When GaSb (F-43m) is measured, the work function is 4 eV (single crystal, (100) face, p-type). At the DFT (LDA) level, tetragonal GaSb(100) surface (space group No. 119) (5.4-Å-thick slab) shows a workfunction of 4.51 eV.

At the hybrid DFT (HSE06) level, cubic ReSTe(001) surface (space group No. 216) (10.2-Å-thick slab) (remark: doubtful: the k-mesh, or the interpolation on it, may be too coarse) shows a workfunction of 4.75 eV.

As measured, the (001) surface of Cu (Fm-3m) has a work function of 4.59 eV (fcc, single crystal, (001) face). At the DFT-PBE level, fcc Cu(001) surface (10.7-Å-thick slab) shows a workfunction of 4.37 eV.

According to DFT-PBE, monoclinic CuCoTe₄(001) surface (space group No. 14) (12.7-Å-thick slab) has a workfunction of 4.57 eV.

At the DFT-PBE level, Co2Si-type Ni₂Ge(001) surface (7.3-Å-thick slab) shows a workfunction of 4.56 eV.

According to DFT-PBE, tetragonal TiTaC₂(110) surface (space group No. 123) (8.8-Å-thick slab) has a workfunction of 3.84 eV.

At the DFT (r2SCAN) level, tetragonal NiCoFe(100) surface (space group No. 107) (4.9-Å-thick slab) shows a workfunction of 4.47 eV.

According to DFT (r2SCAN), orthorhombic Cr₂WSi₆(001) surface (space group No. 21) (19.2-Å-thick slab) (remark: doubtful) has a workfunction of 4.14 eV.

According to DFT-PBEsol, rhombohedral ReMo(101̄0) surface (space group No. 166) (5.6-Å-thick slab) has a workfunction of 4.16 eV.

At the DFT-PBE level, the (100) surface of TiMo5 (space group P2/m) (11.0 Å film) shows a workfunction of 3.85 eV.

According to DFT (r2SCAN), the (001) surface of C54 TiGe2 (space group Fddd) (8.8 Å film) has a workfunction of 4.15 eV.

At the DFT-PBEsol level, orthorhombic WTaO₄(010) surface (space group No. 65) (7.0-Å-thick slab) shows a workfunction of 5.23 eV.

At the DFT-PBEsol level, a (101̄0)-oriented film of Pd (about 9 Å thick, with copper in place of the outermost palladium) shows a workfunction of 4.89 eV.

At the DFT-PBEsol level, tetragonal NiPtSi(100) surface (space group No. 119) (5.8-Å-thick slab) shows a workfunction of 4.95 eV.

According to WC, tetragonal Ni₃PtFe₂(110) surface (space group No. 123) (5.4-Å-thick slab) has a workfunction of 4.63 eV.

At the DFT-PBE level, I at the Te position (ITe) (6-fold site) in a sheet of AlInSTe₂ (doped with 25% iodine) (remark: doubtful) shows a workfunction of 5.07 eV.

According to r2SCAN+rVV10, a 2D slab of monoclinic MoNbS₄ (space group No. 12) (layer count 2) has a workfunction of 6.23 eV.

According to DFT-PBEsol, rock salt InTe(001) surface (15.7-Å-thick slab) has a workfunction of 4.58 eV.

According to DFT (LDA), the (010) surface of TiIrO4 (space group Cmmm) (13.0 Å film) has a workfunction of 6.41 eV.

According to DFT-PBE, trigonal Al₂Ti₄CN(101̄0) surface (space group No. 164) (5.3-Å-thick slab) has a workfunction of 4.22 eV.

At the DFT-PBE level, a (001)-oriented film of SnAuCu (about 13 Å thick, with indium in place of the outermost tin) shows a workfunction of 4.21 eV.

At the DFT-PBEsol level, tetragonal AlGaNiPd(110) surface (space group No. 99) (4.2-Å-thick slab) shows a workfunction of 4.84 eV.

At the DFT-PBE level, monoclinic ordered CoGe₀.₅Si₀.₅(100) surface (space group No. 4) (17.9-Å-thick slab) shows a workfunction of 4.49 eV.

At the r2SCAN+rVV10 level, a 2D slab of 3R-MoSSe (layer count 4) (remark: doubtful) shows a workfunction of 5.95 eV.

According to vdW-DF-cx, a sheet of vulcanite (CuTe) (space group Pmmn) (2 layers) has a workfunction of 4.42 eV.

At the optB88-vdW level, a (0001)-oriented film of Ni₂Co (thickness ≈ 12 Å, indexed as {111} in the underlying cubic cell, Ru substituted for the outermost Ni) shows a workfunction of 5.24 eV.

According to DFT (r2SCAN), monoclinic Bi₂Sn₂Ni₃(001) surface (space group No. 12) (10.5-Å-thick slab) has a workfunction of 4.23 eV.

Experiment gives ZrN (Fm-3m) a work function of 3.9 eV. According to DFT-PBEsol, hexagonal ZrN(101̄0) surface (space group No. 194) (5.5-Å-thick slab) has a workfunction of 3.48 eV.

At the DFT (r2SCAN) level, ZrGa2-type Al₂Ti(010) surface (6.0-Å-thick slab) shows a workfunction of 4.31 eV.

According to PBE+D3(BJ), a 2D slab of rhombohedral AlCuAsI (space group No. 160) (layer count 2) (remark: doubtful) has a workfunction of 4.35 eV.

Measurements on NbN (phase not stated) find a work function of 3.92 eV. According to r2SCAN+rVV10, delta′-NbN(101̄0) surface (space group No. 194) (10.2-Å-thick slab) has a workfunction of 3.88 eV.

Measurements on WSi2 (I4/mmm) find a work function of 4.62 eV. According to DFT (r2SCAN), the (0001) surface of hexagonal WSi2 (space group P6222) (6.6 Å film) has a workfunction of 4.31 eV.